{"compound": "AlGeTe3", "space_group": "R-3", "method": "r2SCAN+D4", "calculated band gap Eg of an isolated single layer [eV]": 1.62}